Within HSE06 with spin-orbit coupling, Be<sub>2</sub>LaB<sub>3</sub>O<sub>8</sub> in No. 1 is found to have an offset of the lowest direct bandgap above the fundamental bandgap (HSE06 hybrid functional with spin–orbit interaction) of 0.17 eV and a HSE06 band gap reduction due to spin-orbit coupling of 0.00 eV. PtSnSe in R3 was studied in HSE06 with spin-orbit coupling, where its offset of the lowest direct bandgap above the fundamental bandgap (HSE06 hybrid functional with spin–orbit interaction) equals 0.28 eV and its HSE06 band gap reduction due to spin-orbit coupling equals -0.01 eV. Pb<sub>8</sub>BaRb<sub>6</sub>O<sub>12</sub> in No. 146 was studied in HSE06 with spin-orbit coupling, where its offset of the lowest direct bandgap above the fundamental bandgap (HSE06 hybrid functional with spin–orbit interaction) equals 0.00 eV and its HSE06 band gap reduction due to spin-orbit coupling equals 0.56 eV. Cu<sub>2</sub>SiTe<sub>2</sub>Se in No. 36 was studied in HSE06 with spin-orbit coupling, where its offset of the lowest direct bandgap above the fundamental bandgap (HSE06 hybrid functional with spin–orbit interaction) equals 0.17 eV and its HSE06 band gap reduction due to spin-orbit coupling equals 0.06 eV. Within HSE06 with spin-orbit coupling, Tl<sub>2</sub>O (thallium(I) oxide) in No. 164 is found to have an offset of the lowest direct bandgap above the fundamental bandgap (HSE06 hybrid functional with spin–orbit interaction) of 0.25 eV and a HSE06 band gap reduction due to spin-orbit coupling of 0.10 eV. Within HSE06 with spin-orbit coupling, Si5Se6 in F-43m is found to have an offset of the lowest direct bandgap above the fundamental bandgap (HSE06 hybrid functional with spin–orbit interaction) of 0.00 eV and a HSE06 band gap reduction due to spin-orbit coupling of 0.05 eV. Within HSE06 with spin-orbit coupling, GeAsSe in No. 164 is found to have an offset of the lowest direct bandgap above the fundamental bandgap (HSE06 hybrid functional with spin–orbit interaction) of 0.11 eV and a HSE06 band gap reduction due to spin-orbit coupling of -0.05 eV. Within HSE06 with spin-orbit coupling, GaAgSi<sub>2</sub>As<sub>4</sub> in No. 82 is found to have an offset of the lowest direct bandgap above the fundamental bandgap (HSE06 hybrid functional with spin–orbit interaction) of 0.00 eV and a HSE06 band gap reduction due to spin-orbit coupling of 0.07 eV. ScSb in F-43m was studied in HSE06 with spin-orbit coupling, where its offset of the lowest direct bandgap above the fundamental bandgap (HSE06 hybrid functional with spin–orbit interaction) equals 0.00 eV and its HSE06 band gap reduction due to spin-orbit coupling equals 0.12 eV. Within HSE06 with spin-orbit coupling, alpha-magnesium antimonide is found to have an offset of the lowest direct bandgap above the fundamental bandgap (HSE06 hybrid functional with spin–orbit interaction) of 1.20 eV and a HSE06 band gap reduction due to spin-orbit coupling of 0.13 eV. Rb2ZrAs2 in Ibam was studied in HSE06 with spin-orbit coupling, where its offset of the lowest direct bandgap above the fundamental bandgap (HSE06 hybrid functional with spin–orbit interaction) equals 0.00 eV and its HSE06 band gap reduction due to spin-orbit coupling equals 0.00 eV. Tl<sub>4</sub>O<sub>3</sub> in No. 11 was studied in HSE06 with spin-orbit coupling, where its offset of the lowest direct bandgap above the fundamental bandgap (HSE06 hybrid functional with spin–orbit interaction) equals 0.26 eV and its HSE06 band gap reduction due to spin-orbit coupling equals 0.06 eV. MoAsTe<sub>2</sub> in No. 164 was studied in HSE06 with spin-orbit coupling, where its offset of the lowest direct bandgap above the fundamental bandgap (HSE06 hybrid functional with spin–orbit interaction) equals 0.27 eV and its HSE06 band gap reduction due to spin-orbit coupling equals 0.06 eV. SbAsTe2Se in P3m1 was studied in HSE06 with spin-orbit coupling, where its offset of the lowest direct bandgap above the fundamental bandgap (HSE06 hybrid functional with spin–orbit interaction) equals 0.00 eV and its HSE06 band gap reduction due to spin-orbit coupling equals 0.32 eV. Within HSE06 with spin-orbit coupling, CuAsSe in No. 62 is found to have an offset of the lowest direct bandgap above the fundamental bandgap (HSE06 hybrid functional with spin–orbit interaction) of 0.07 eV and a HSE06 band gap reduction due to spin-orbit coupling of 0.06 eV. Within HSE06 with spin-orbit coupling, Te<sub>3</sub>Se<sub>3</sub> in No. 148 is found to have an offset of the lowest direct bandgap above the fundamental bandgap (HSE06 hybrid functional with spin–orbit interaction) of 0.06 eV and a HSE06 band gap reduction due to spin-orbit coupling of 0.06 eV. ZnCdGe<sub>2</sub>As<sub>4</sub> in No. 82 was studied in HSE06 with spin-orbit coupling, where its offset of the lowest direct bandgap above the fundamental bandgap (HSE06 hybrid functional with spin–orbit interaction) equals 0.00 eV and its HSE06 band gap reduction due to spin-orbit coupling equals 0.09 eV. Within HSE06 with spin-orbit coupling, In<sub>2</sub>CdSiTe<sub>4</sub> in No. 121 is found to have an offset of the lowest direct bandgap above the fundamental bandgap (HSE06 hybrid functional with spin–orbit interaction) of 0.01 eV and a HSE06 band gap reduction due to spin-orbit coupling of 0.03 eV. ordered ZnAs<sub>0.5</sub>P<sub>0.5</sub> in No. 19 was studied in HSE06 with spin-orbit coupling, where its offset of the lowest direct bandgap above the fundamental bandgap (HSE06 hybrid functional with spin–orbit interaction) equals 0.45 eV and its HSE06 band gap reduction due to spin-orbit coupling equals 0.04 eV.